First-principles data

compound	symmetry	functional	average distance from Sc to its 6 nearest neighbors [Å]
Sc2S2O6ClF	Pm	DFT (r2SCAN)	2.172